Calculated properties

Compound; Symmetry; Case; Functional; E_surf [J m⁻²]
NiO5Ti2; #63; (001) facet, 4.9 Å slab; SevenNet-l3i5 (machine-learned potential); 1.17
CoMo5Ta6; #71; (001) facet, 20.2 Å slab; DFT-r2SCAN; 3.03